We ran WC on tetragonal HfReIr2Co2Al2 (space group P-4m2, tetragonal) and found that its DOS within ~0.2 eV of E_F is 0.843 states/eV per atom.